Within r²SCAN on HSE06 geometries, the Mg-N pair (Mg_Ga–N_O) in beta-Ga2O3 (space group C2/m) (charge +3, spin 1/2, on the O site with 3 Ga at a mean 1.91 Å and the Ga site with 6 O at a mean 2.00 Å, about C1 symmetry, nucleus: Ga with 3 O at 1.78 to 1.81 Å and 1 N at 2.17 Å, 2.17 Å from the atom with the most spin) (remark: the isotropic part lacks core polarization; in a test radical the isotropic part was over 25% off the all-electron value) is found to have an isotropic hyperfine parameter a(⁶⁹Ga) of -32.4 MHz and a b(⁶⁹Ga) (axial hf term, A∥ = a + 2b) of 3.32 MHz. the second intermediate in the aqueous cleavage of the Si-H bond of Si(SiH3)2(OH)-H (a cluster model of silicon) by OH⁻ (3 further explicit waters, etchant at 1 mol/L, associative path; at this point: with the bond broken and a new group on the center) was studied in ωB97M-V/SMD//B3LYP-D4, where its intrinsic atomic orbital partial charge on the central silicon atom equals 1.07 e and its IAO charge on the leaving H equals -0.54 e. amorphous Ru37Ta37N26 with one Ta atom replaced by La (site-averaged) was studied in r2SCAN meta-GGA (remark: not checked against measurements; a learned potential made the glass; some hops don't start from their lowest state; only 1 site gave a value; sites were chosen for an easy hop of the host's atom), where its solute–vacancy binding energy for an adjacent Ta vacancy (positive = attraction) equals 0.27 eV, its activation barrier for a jump into an adjacent vacant Ta site equals 0.22 eV and its excess activation energy of vacancy-mediated hopping over Ta's own (hop barrier difference less vacancy binding) equals -1.52 eV. An O atom (bonded to 1 Si at 1.63 Å and 2 Hf at 2.15 to 2.17 Å; 4.7 Å from the defect's centre; 0.2 Å into the amorphous SiO2 from the interface) at an O vacancy with added 2 F (charge 0; 0.8 Å into the amorphous HfO2 from the interface) in a stack of non-crystalline HfO2 layer over a non-crystalline SiO2 underlayer was studied in PBEsol ΔSCF on HSE06 geometries (remark: atoms' shifts narrowly missed their lab check; one small model of the interface; includes a wider rearrangement of the stack; includes this model's interface dipole), where its O 1s binding energy shift relative to the average inside the defect-free amorphous HfO2 equals 0.99 eV, its O 1s initial-state shift with respect to the average binding energy in the interior of the amorphous HfO2 without the defect equals 0.30 eV and its final-state contribution to the O 1s core-level shift relative to the mean line inside defect-free amorphous HfO2 equals 0.69 eV. the reaction Hf(NH3)Cl2* → Hf(NH3)Cl* + Cl* on Hf/N-terminated HfN(100) was studied in harmonic transition-state theory on RPBE//rev-vdW-DF2 (remark: a lower minimum than the products' lies just after the saddle), where its log10 of the reverse reaction rate per site in s⁻¹ at unit coverages and 300 °C equals 9.0. Within r2SCAN meta-GGA, Ir_i in amorphous Sc2O3 (q = +1, cell-to-cell mean) (remark: a learned potential made the glass; a saddle is unconfirmed) is found to have a Bader net charge q_B of Ir at the top of the migration barrier of 0.45 e, a saddle-point net spin moment for migration of 0.0 μB, a NN distance of Ir (migration transition state, TS) of 2.00 angstrom and a host strain energy at the saddle point of the hop of 4.12 eV. gaseous InBr3(OMe2) (name: tribromo(dimethyl ether)indium) was studied in binary-encounter-Bethe (BEB) theory on G0W0 levels//ωB97X-D3(BJ) (remark: not checked against measurements), where its total electron impact ionisation cross-section at 12 eV equals 1.36 Å², its total electron impact ionisation cross-section at 15 eV equals 4.90 Å², its total electron impact ionisation cross-section at 20 eV equals 10.4 Å², its total electron impact ionisation cross-section at 30 eV equals 17.7 Å², its total electron impact ionisation cross-section at 50 eV equals 23.3 Å² and its total electron impact ionisation cross-section at 70 eV equals 24.2 Å². a bilayer of GaSe-type GaInS2 (S-In-Ga-S from the bottom) on PtSe2 sliding from AbC AccA to AbC BaaB stacking (sites lettered from the bottom, anions in capitals, strained to a common lattice) was studied in DFT-LDA (remark: not checked against measurements), where its maximum interlayer shear stress for sliding out of AbC AccA stacking equals 466 MPa. The band of the symmetric Co-Mo stretch of Mo bonded to three Cl, five Co and O (mixed with the motion of the slab's own bonds; one mode per cell) at the reacting site after the step MoOCl4 → MoOCl3* + Cl* on bare (0001)-oriented Co (lateral cell size 0.8 nm²) was studied in DFT (PBEsol) (remark: not checked against measurements; the product may have lower forms; less sure, as it couples to atoms that were held), where its integrated IR absorption intensity per cell, polarised along the surface normal equals 0.0 km/mol. Within LAK with a full core hole on r²SCAN geometries, an O atom (neighbours Zn at 1.93 Å (which has 4 O), Zn at 1.95 Å (4 O), Zn at 2.00 Å (4 O), Zn at 2.13 Å (4 O)) in amorphous Ga-Zn-O with Ga:Zn = 1:2 (defect-free, melt-quenched sample 1, broadened by 1 eV, energy scale aligned to the experimental peak of ZnO) (remark: such values missed their lab check; a learned potential made the glass) is found to have an O K-edge onset energy (σ = 0.25 Mb) of 531.90 eV, an absorption-weighted mean photon energy ⟨E⟩ at the O K edge from 528 to 548 eV of 538.28 eV, a 1st peak energy in O K-XANES (of 3 peaks) of 533.6 eV, an O K-edge absorption peak energy (2nd of 3 peaks) of 537.0 eV and an O K-edge XANES peak position (peak 3 of 3) of 542.3 eV. the reaction Ru(chd)(CO)3* + O* → Ru(chd)(CO)2* + CO2* on Ru(10-15) precovered with 5.9 O per nm² (1.69 nm² cell, chd: 1,3-cyclohexadiene) was studied in rev-vdW-DF2 (remark: the barrier may be far too high, as the path may not begin at the reactant's lowest pose; the layer rearranges into a higher form than its reference, and a lower one may exist; the search may have missed a lower arrangement of the layer), where its Ru-O bond length in the transition state (breaking bond) equals 2.93 angstrom, its C-O separation at the saddle point for the nascent bond equals 1.90 angstrom, its transition-state imaginary-mode wavenumber with immobile slab atoms, sign dropped equals 316 cm^-1, its net charge on the adsorbate at the saddle point (Bader partitioning) equals -1.16 e and its ZPE difference between transition state and initial state equals -0.03 eV. A Ga atom (in C2H6Ga; bonded to 2 C, and to 2 O of the surface) of the adsorbed product of the step O-H* + GaMe3 → O-GaMe2* + CH4 on Si(100)-(2×1), with one OH and one H on each dimer, and every OH on the same side of the row (coverage 0.85 per nm²) was studied in r²SCAN+rVV10 (remark: the surface is metastable, as it has a lower form; the product may have lower forms), where its smallest bonded Ga–C distance equals 1.94 angstrom, its largest bonded Ga–C distance equals 1.95 angstrom, its distance from Ga to the nearest surface O atom equals 1.86 angstrom, its d_max(Ga–O_surf) equals 2.25 angstrom and its z − z(top heavy atom of the adsorbate-free surface) equals 1.2 angstrom. Within r²SCAN+rVV10, antipolar orthorhombic Hf0.5Zr0.5O2 (Pbca) with 6.25% of the cations replaced by Al and 3.12% of the anions by H (zero stress, one Hf15Zr15Al2O62H2 special quasirandom structure (SQS)) is found to have an effective coordination number around Al of 5.8, a mean bond distance of Al to its bonded neighbours of 1.969 angstrom, an effective coordination number around Hf of 6.8, a mean bond distance of Hf to its bonded neighbours of 2.130 angstrom, an effective coordination number around Zr of 6.8 and a mean bond distance of Zr to its bonded neighbours of 2.137 angstrom. Within ωB97M-V/SMD//B3LYP-D4, the aqueous-phase reaction of HF2⁻ with Ge(GeH3)(OH)2-GeH3 (Ge cluster model) that breaks the Ge-Ge bond (etchant at 1 mol/L, no additional explicit waters, associative path) (remark: this method missed its lab check; the vibrations don't confirm a saddle; with so few waters the separated reactants lie too high, so the etchant seems too reactive) is found to have an electronic energy of the second transition state (Ge–Ge bond breaking) with respect to the isolated reactants of 58.5 kJ/mol. the F_O defect in a-Ga-Zn-O (Ga/Zn = 5/1) (Ga–O bond distances of 1.84, 1.88 and 1.90 Å at this oxygen site before the defect is introduced) was studied in HISS (remark: a learned potential made the glass; not checked against measurements; one site in one model), where its incorporation energy of ½F2 into the O vacancy (initial charge 0, final charge +1, Fermi energy at the CBM, negative if exothermic) equals -3.92 eV and its incorporation energy of ½F2 into the O vacancy (initial charge +2, final charge +1, Fermi energy at the CBM, negative if exothermic) equals -6.43 eV. Within r2SCAN meta-GGA, an added bromine atom in amorphous WSi2 (in one cell, at the most stable site, with nearby atoms W 2.48, W 2.52, Si 2.81, Si 2.81 Å away) (remark: a most stable site has a host atom moved to another place, and a lower one may have been missed; a learned potential made the glass) is found to have a wavenumber of the lowest of three localised bromine modes in a rigid host of 115 cm^-1, a middle of the three Br normal-mode frequencies in a rigid host of 207 cm^-1 and a wavenumber of the highest of three localised bromine modes in a rigid host of 232 cm^-1. An In atom (bonded to 4 O; to 5 O without the defect; 2.68 Å from the defect) at an O vacancy (charge +2; the missing O was bonded to 2 In and 1 Ga; nearest metals In at 2.1 Å, In at 2.7 Å, Ga at 3.0 Å, Ga at 3.0 Å and Ga at 3.2 Å) in amorphous In-Ga-O with In:Ga = 1:1 was studied in LAK on r²SCAN geometries (remark: such values missed their lab check, which had only other elements; a learned potential made the glass; includes a lasting rearrangement of the glass), where its nuclear quadrupole interaction constant C_Q(¹¹⁵In) equals -244 MHz. A Cl atom (bonded to Si, and to Ti of the surface; Cl-Si 2.17 Å, Cl-surface Ti 2.71 Å) of intact adsorbed SiMeCl3 on bare TiN(100) (coverage 0.86 per nm²) was studied in PBEsol ΔSCF on r²SCAN+rVV10 geometries (remark: not checked against measurements; at best metastable, as a reacted form is lower), where its core-level Cl 2p3/2 binding-energy shift (relative to Cl bonded to Si in gaseous SiMeCl3, after adding the adsorbate-free surface's work function) equals -3.34 eV. a parallel-plate capacitor of wurtzite-type Al0.67Sc0.33N(0001) with both Mo(110) plates grounded (8 cation planes thick, ordered alloy with zigzag chains of the rarer cation, bcc Mo strained to fit the film, abrupt single-domain model, with W in place of the metal of the electrode's first plane at its top interface) was studied in r²SCAN+rVV10 (remark: not checked against measurements), where its difference in average electron barrier height of the two interfaces (polarization up minus down) equals 0.07 eV, its up-polarity energy with respect to down polarity equals -0.26 J m⁻² and its top-electrode bias that makes the up and down polarization states degenerate, to first order equals 0.12 V. Al(hfac)(CH3)2 adsorbed on Al/Cu-terminated θ-CuAl2(101) (hfac: hexafluoroacetylacetonate) was studied in rev-vdW-DF2 (remark: some starts fell apart, so it may be short-lived), where its max. C-F bond length (adsorbate) equals 1.37 angstrom. Within r2SCAN meta-GGA, an O atom (bonded to 1 Ga and 3 Zn; 3.63 Å from the defect) at interstitial H (charge +1; as a hydroxyl; nearest metals Ga at 2.4 Å, Zn at 2.4 Å, Ga at 2.7 Å, Ga at 2.7 Å and Zn at 2.9 Å) in amorphous Ga-Zn-O with Ga:Zn = 1:1 (remark: such values missed their lab check; a learned potential made the glass; includes a lasting rearrangement of the glass) is found to have an oxygen-17 quadrupolar coupling C_Q of 3.13 MHz and a quadrupolar asymmetry parameter η_Q of 0.32. Within HSE06 hybrid DFT, Y at the Ge position in rutile GeO2 (charge +1, spin 1, about C2v symmetry, nucleus: Ge with 6 O at 1.88 to 1.92 Å, 4.3 Å from the atom with the most spin, mean of 4 alike) is found to have a ⁷³Ge NQCC (eQV_zz/h) of 16.6 MHz, an electric field gradient asymmetry parameter of 0.61, a net unpaired spin inside the atomic Voronoi polyhedron of 0.000 electrons and a d-orbital spin population in the atom's PAW sphere of 0.001 electrons. An O atom (neighbours In at 2.10 Å (which has 5 O), In at 2.13 Å (4 O), In at 2.19 Å (6 O), In at 2.27 Å (7 O); 2.68 Å from the defect) at an O vacancy holding one H (charge +1; as H on metal; the missing O was bonded to 4 In; nearest metals In at 1.9 Å, In at 2.3 Å, In at 2.6 Å, In at 2.8 Å and In at 3.3 Å) in amorphous In-Ga-O with In:Ga = 3:1 was studied in HSE06 ΔSCF on r²SCAN geometries (remark: not checked against measurements; a learned potential made the glass; without the cell's charged background, about 0.2 eV higher per unit of positive charge), where its ΔBE(O 1s) relative to the O mean in the defect-free film equals 0.54 eV. An In atom (with a share of the trapped electrons; neighbours O at 2.14, 2.14, 2.23, 2.56 and 2.62 Å; nearest metal In at 3.05 Å; 1.74 Å from the defect) at an O vacancy with one H 2.0 Å away (charge -1; as H on metal; the missing O was bonded to 3 In; the metals nearest to the vacant site are In at 1.7 Å, In at 1.7 Å, In at 2.2 Å, Ga at 3.6 Å and Ga at 3.6 Å) in amorphous mixed oxide of indium, gallium and zinc in the atomic proportions 3:1:2 was studied in LAK ΔSCF on r²SCAN geometries (remark: not checked against measurements; a learned potential made the glass; metals trap two of the electrons, and in HSE06 such forms are almost never as stable as charge +1; without the cell's charged background, about 0.2 eV higher per unit of positive charge), where its ΔBE(In 3d) relative to the In mean in the defect-free film equals -0.51 eV.